Calculated properties

At the HSE03 level, Pt4ScSr3 (space group P4/mmm, no. 123) (remark: doubtful) shows a density of states within about 0.2 eV of the Fermi level of 0.337 states/eV per atom. At the DFT-LDA level, VNbS2Se2 (space group P-3m1, no. 164) shows a density of states within about 0.2 eV of the Fermi level of 0.602 states/eV per atom, a spin polarisation near the Fermi level of -0.70 % and a largest spin moment on one atom of 0.168 μB. At the HSE06 hybrid DFT level, Zr3HfSb2P2 (space group P3m1, no. 156) (-1.5% equibiaxial strain in (10-10)) shows a density of states within about 0.2 eV of the Fermi level of 0.187 states/eV per atom, an energy relative to the unstrained cell of 6.492 meV/atom and a mean in-plane stress, positive in tension of -3.435 GPa. According to DFT-LDA, BiSbAs2 (space group R3m, no. 160) has a density of states within about 0.2 eV of the Fermi level of 0.189 states/eV per atom and a mean Fermi velocity of 5.337 10⁵ m/s. At the r2SCAN meta-GGA level, UAsSe (space group I4/mmm, no. 139) shows a density of states within about 0.2 eV of the Fermi level of 0.766 states/eV per atom, a spin polarisation near the Fermi level of 82.54 %, a shear modulus (Hill average) of 51.35 GPa, a Young's modulus (Hill average) of 127.9 GPa, an elastic constant C11 of 157.7 GPa and an elastic constant C12 of 55.35 GPa. At the TPSS level, aluminum antimonide (space group R-3m, no. 166) shows a density of states within about 0.2 eV of the Fermi level of 0.530 states/eV per atom and a mean Fermi velocity of 13.42 10⁵ m/s. At the HSE06 hybrid DFT level, La2Au3Al4Ge (space group P-4m2) shows a density of states within about 0.2 eV of the Fermi level of 0.312 states/eV per atom. At the DFT (PBEsol) level, MnCo2Fe3 (space group P-3m1, no. 164) shows a density of states within about 0.2 eV of the Fermi level of 1.014 states/eV per atom, a spin polarisation near the Fermi level of 26.73 % and a largest spin moment on one atom of 2.545 μB. According to DFT (PBEsol), TlHoSe2 (space group R-3m, no. 166) (remark: doubtful) has a density of states within about 0.2 eV of the Fermi level of 1.665 states/eV per atom. At the r2SCAN+D3(BJ) level, h-ditungsten trinitride (under uniaxial strain of +3.6% in the [0001] direction, other dimensions fixed) shows a density of states within about 0.2 eV of the Fermi level of 0.356 states/eV per atom, an energy relative to the unstrained cell of 3.492 meV/atom and a uniaxial stress, positive in tension of 2.377 GPa. At the r2SCAN meta-GGA level, CuIr2Zr3 (space group P4/mmm, no. 123) shows a density of states within about 0.2 eV of the Fermi level of 0.652 states/eV per atom. According to DFT-LDA, Hg5Pt3 (space group Cmmm, no. 65) has a density of states within about 0.2 eV of the Fermi level of 0.294 states/eV per atom. At the OFR2 level, Zn3Pd2Y (space group P6/mmm, no. 191) shows a density of states within about 0.2 eV of the Fermi level of 0.548 states/eV per atom. According to BEEF-vdW, Sn2Ir (space group I4/mcm, no. 140) (lattice fixed to that of CoSn2) has a density of states within about 0.2 eV of the Fermi level of 0.302 states/eV per atom. At the r2SCAN meta-GGA level, VNb2Si2 (space group P4/mbm, no. 127) shows a density of states within about 0.2 eV of the Fermi level of 0.675 states/eV per atom. According to HSE06+D3(BJ), ReHf2S3Se3 (space group Cm, no. 8) (+1% biaxial strain in (001), no Poisson relaxation) has a density of states within about 0.2 eV of the Fermi level of 0.106 states/eV per atom, an energy relative to the unstrained cell of 1.666 meV/atom and a mean in-plane stress, positive in tension of 1.277 GPa. At the DFT-LDA level, In2AuNi3 (space group P6/mmm, no. 191) (-0.8% equibiaxial strain in (0001)) shows a density of states within about 0.2 eV of the Fermi level of 0.766 states/eV per atom, an energy relative to the unstrained cell of 2.030 meV/atom and a mean in-plane stress, positive in tension of -2.494 GPa. According to HSE06+D3(BJ), Ti2TaS2Se4 (space group Cm, no. 8) (-1.5% equibiaxial strain in (001)) has a density of states within about 0.2 eV of the Fermi level of 0.316 states/eV per atom. At the r2SCAN meta-GGA level, FePdCo4 (space group Cm, no. 8) shows a density of states within about 0.2 eV of the Fermi level of 0.850 states/eV per atom, a spin polarisation near the Fermi level of -70.11 % and a largest spin moment on one atom of 2.905 μB. At the LDA (VWN)+SOC level, AlGa6Mg (space group P4/mmm, no. 123) shows a density of states within about 0.2 eV of the Fermi level of 0.374 states/eV per atom. According to HSE06 hybrid DFT, Pd6ZrLa (space group P4/mmm, no. 123) ([100] axis strained uniaxially by +0.75%) has a density of states within about 0.2 eV of the Fermi level of 0.160 states/eV per atom. According to HSE06 hybrid DFT, Ge2Te (space group Cmcm, no. 63) has a density of states within about 0.2 eV of the Fermi level of 0.073 states/eV per atom. At the DFT (PBEsol) level, CdCuMn2 (space group F-43m, no. 216) shows a density of states within about 0.2 eV of the Fermi level of 0.848 states/eV per atom, a mean Fermi velocity of 2.949 10⁵ m/s, a spin polarisation near the Fermi level of 2.20 % and a largest spin moment on one atom of 3.382 μB. According to DFT (PBEsol), AsAlNSb (space group P3m1, no. 156) has a density of states within about 0.2 eV of the Fermi level of 0.287 states/eV per atom. At the r2SCAN+SOC level, GaLu2Si2 (space group Immm, no. 71) shows a density of states within about 0.2 eV of the Fermi level of 0.384 states/eV per atom. At the r2SCAN meta-GGA level, VP4 (space group C2/c) shows a density of states within about 0.2 eV of the Fermi level of 0.454 states/eV per atom. According to MS-B86bl, IrNb5 (space group Cmmm, no. 65) (external pressure of 8 GPa) has a density of states within about 0.2 eV of the Fermi level of 0.558 states/eV per atom. At the DFT (PBEsol) level, Ti2HfVN4 (space group R3m) (+3% biaxial strain in the (0001) plane) shows a density of states within about 0.2 eV of the Fermi level of 0.506 states/eV per atom, an energy relative to the unstrained cell of 26.84 meV/atom and a mean in-plane stress, positive in tension of 14.70 GPa. At the r2SCAN meta-GGA level, FeMo4Nb5 (space group P4/mmm, no. 123) shows a density of states within about 0.2 eV of the Fermi level of 0.698 states/eV per atom, a spin polarisation near the Fermi level of 9.21 % and a largest spin moment on one atom of 2.165 μB. According to HSE06 hybrid DFT, Au2CuSb (space group Pmmm, no. 47) (remark: doubtful) has a density of states within about 0.2 eV of the Fermi level of 0.298 states/eV per atom and a mean Fermi velocity of 12.12 10⁵ m/s. According to EV93, body-centered cubic vanadium (under uniaxial strain of +2.25% in the [111] direction, other dimensions fixed) has a density of states within about 0.2 eV of the Fermi level of 1.811 states/eV per atom and a mean Fermi velocity of 3.817 10⁵ m/s. According to rev-vdW-DF2, ReWS2Se2 (space group P3m1, no. 156) has a density of states within about 0.2 eV of the Fermi level of 0.529 states/eV per atom.